DFT results

Calculations on TiSi [Cmmm, no. 65] (+1.5% strain along the [001] axis, no transverse cell relaxation) with PBEsol yield a DOS within ~0.2 eV of EF of 0.542 states/eV per atom, a mean carrier speed at the Fermi energy of 4.322 10⁵ m/s, an energy relative to the unstrained structure of 2.335 meV atom⁻¹ and an applied uniaxial stress (σ > 0 for tension) of 3.813 GPa.
Calculations on Ir7Sn [Fm-3m] (+2.4% uniaxial strain along [110]) with vdW-DF-cx yield a DOS within ~0.2 eV of EF of 0.854 states/eV per atom.